{"formula": "a-InGaZnO4 (low density, 5.24 g/cc)", "case": "O atom (bonded to 1 In, 1 Ga and 1 Zn; 2.47 Å from the defect) at interstitial H (charge +1; as a hydroxyl; nearest metals Ga at 2.3 Å, Zn at 2.6 Å, In at 2.6 Å, Zn at 3.1 Å and Zn at 3.4 Å)", "xc": "LAK on r²SCAN geometries", "remark": "such values missed their lab check; a learned potential made the glass", "C_Q(¹⁷O) [MHz]": 4.42}
{"formula": "a-Si3N4 with an areal density of 4.3 per nm² for NH2 and 4.3 per nm² for NH", "case": "reaction N-H* + MoCp2H2 → N-MoH(C5H5)2* + H2 (MoCp2H2 = bis(cyclopentadienyl)dihydridomolybdenum) at a full inhibitor layer of acetylacetone (enol) (bound by Hacac + NH2* → C5H7O2* + NH3; 3.4 per nm²), less one molecule per cell,, simulation cell cross-section 1.16 nm²", "xc": "optB88-vdW//r²SCAN+rVV10", "remark": "not checked against measurements; its edge-sharing tetrahedra may be unusually reactive; one patch of a glass that a learned potential made; the slab has a lower form", "final-state energy with products adsorbed, relative to reactants at infinite separation [eV]": 1.09}
{"formula": "oxygen vacancy in amorphous In–Ga–O (In:Ga = 2:1)", "case": "180-atom model no. 1, EF = E_CBM, chemical potential from ½O2", "xc": "HSE06 (relaxed in HSE06)", "remark": "a learned potential made the glass; not checked against measurements", "formation plus migration energy for long-range diffusion, from the lowest-energy site, charge state +2 [eV]": 2.78}
{"formula": "α-cristobalite SiO2(101) surface with 4.9 single silanol groups per nm²", "case": "band of the O-H stretch of weakly hydrogen-bonded OH bonded to Si (the higher in wavenumber of 2 such; one mode per cell) at the reacting site after the step Hf-O-H* + HfCl4 → Hf-O-HfCl3* + HCl (earlier: HfCl4 binds at O-H and loses Cl as HCl, then H2O replaces the grafted group's Cl with OH, releasing HCl (three times)), supercell cross-section 1.6 nm²", "xc": "DFT (PBEsol)", "remark": "not checked against measurements; the product may have lower forms; rough, from few k-points", "total in-plane IR intensity per cell (both components added) [km/mol]": 480}
{"formula": "an adlayer of acac on Rh(211)", "case": "1.07 nm² cell, acac: acetylacetonate", "xc": "rev-vdW-DF2", "remark": "a forced packing, past saturation", "electron work function at a surface coverage of 5.6 nm⁻² [eV]": 5.08, "mean net charge per adsorbate from Bader analysis, coverage 5.6 per nm² [e]": -0.51}
{"formula": "Si", "case": "B-Au pair (BSi–AuSi), charge 0, Cs but nearly C3v symmetry, local vibrational mode: the highest of 2", "xc": "r2SCAN meta-GGA", "remark": "the ground state's spin is unsure; another spin is lower in r2SCAN", "fraction of the mode's kinetic energy localized on the defect's B atom": 0.78, "higher of the kinetic energy distribution (KED) fractions for the 2 silicon atoms 2.05 Å from the defect's boron": 0.11, "lower of the kinetic energy distribution (KED) fractions for the 2 silicon atoms 2.05 Å from the defect's boron": 0.09, "vibration angle of the defect's B atom from a ⟨110⟩ direction [°]": 4}
{"formula": "clean (0001) face of Al2O3 in the alpha phase", "case": "C atom (in C2H6N; bonded to 3 H and N; one of 2 alike) of the adsorbed product of the step SiMe3(NMe2) → SiMe3* + NMe2*, adsorbed at an areal density of 0.73/nm²", "xc": "r²SCAN ΔSCF on r²SCAN+rVV10 geometries", "remark": "its lab check passed, but had no case like this; the product may have lower forms", "binding energy Eb of the carbon 1s level with respect to the vacuum level of the surface without adsorbates (calibrated to one measured line) [eV]": 289.28}
{"formula": "acac(ads) + H2O(ads) → Hacac(ads) + OH(ads) on Ru(10-15)", "case": "Hacac: acetylacetone (enol), acac: acetylacetonate", "xc": "harmonic transition-state theory on rev-vdW-DF2", "remark": "this method missed its lab check on barriers", "log10 of the forward rate coefficient in s⁻¹ per surface site at 200 °C, for unit coverages of the reactants": 7.2, "log10 of the forward rate coefficient in s⁻¹ per surface site at 300 °C, for unit coverages of the reactants": 7.9, "log10 of the forward rate coefficient in s⁻¹ per surface site at 400 °C, for unit coverages of the reactants": 8.4, "base-10 logarithm of the per-site reverse rate constant in s⁻¹ at 300 °C and unit coverages": 7.3}
{"formula": "N at an interstitial site in the Σ9(114)[1-10] symmetric tilt grain boundary of bcc Mo", "case": "0 K tensile test normal to the GB at fixed cross section, one N solute per 0.21 nm² of GB, bicrystal model with 36 sites, 4.5 Å smallest width and 14 Å GB spacing, elongation relative to the clean bicrystal, tension positive", "xc": "r2SCAN meta-GGA", "remark": "not fully relaxed", "normal stress σn (ε = 13.5%) [GPa]": 19.0, "normal stress σn (ε = 15%) [GPa]": 19.8}
{"formula": "adsorbate-free TiN(100)", "case": "reaction SiMe3(NMe2) → SiMe3* + NMe2* (dissociative adsorption), periodic surface cell, 1.16 nm²", "xc": "r²SCAN+rVV10", "ZPE correction to the apparent activation barrier, measured from the separated reactants [eV]": -0.05, "zero-point vibrational energy (ZPVE) correction to the reaction energy of the product relative to the separated reactants [eV]": -0.02}
{"formula": "Mo(CH3NCH2) surface species on tetragonal MoSi2(110) with Mo and Si in the outermost layer", "xc": "rev-vdW-DF2", "nearest-neighbour Mo_ads–Si_surf distance [angstrom]": 2.31, "minimum Mo(ads)-Mo(surf) bond distance [angstrom]": 2.66, "nearest-neighbour N_ads–Mo_surf distance [angstrom]": 2.18, "adsorbate Mo–C bond length [angstrom]": 2.17, "largest C-H bond length inside the adsorbate [angstrom]": 1.11, "adsorbate Mo–N bond length [angstrom]": 2.18}
{"formula": "adsorbate-free cubic-phase TaN(100) with structural distortion", "case": "C atom (in C4F6; bonded to F and 2 C; one of 2 alike) of reacted octafluorocyclobutane (split into C4F6 (on Ta) and 2 × F (on Ta)), adsorbed at an areal density of 0.65/nm²", "xc": "RPBE ΔSCF on r²SCAN+rVV10 geometries", "remark": "its lab check passed, but had no case like this; the thin slab distorts; the surface is metastable, as it has a lower form; the slab is probably too thin, so it may be 0.4 eV off; other products may be lower", "Fermi-referenced C 1s XPS binding energy calibrated to a single measured peak [eV]": 287.65}
{"formula": "gaseous GaF2(NH2)", "case": "name: amidodifluorogallium", "xc": "binary-encounter-Bethe (BEB) theory on Hartree-Fock orbitals with an ωB97M-V threshold", "remark": "not checked against measurements", "kiz (Maxwellian, Te = 2 eV) [m³/s]": 6.1e-17, "kiz (Maxwellian, Te = 3 eV) [m³/s]": 6e-16, "kiz (Maxwellian, Te = 5 eV) [m³/s]": 4.9e-15, "kiz (Maxwellian, Te = 10 eV) [m³/s]": 3.2e-14}
{"formula": "Ga solute atom at the [001] symmetric tilt Σ5 (310) grain boundary in face-centred cubic Cu", "case": "Cu substitutional site, 2.7 Å off the boundary plane, 1 solute/0.81 nm²", "xc": "r2SCAN meta-GGA", "remark": "this method missed its lab check", "E_seg relative to a substitutional site in bulk Cu (negative if bound) [eV]": -0.05}
{"formula": "4H-SiC", "case": "vacancy-Al pair (VC–AlSi), 4H polytype, charge 0, spin 1/2, on the hexagonal site of C and the quasi-cubic site of Si, about Cs symmetry, nucleus: Si with 3 C at 1.87 to 1.90 Å, 3.22 Å from the atom with the most spin, mean of 2 alike", "xc": "HSE06 hybrid DFT", "remark": "the isotropic part lacks core polarization", "A_iso(²⁹Si) [MHz]": -67.7, "anisotropic ²⁹Si hyperfine constant b (A∥ = a + 2b) [MHz]": -10.1}
{"formula": "Ba1 Pt1", "sg": "P63/mmc", "case": "r2SCAN-relaxed structure", "xc": "r²SCAN + SOC", "average carrier speed at the Fermi level [×10⁵ m/s]": 5.06}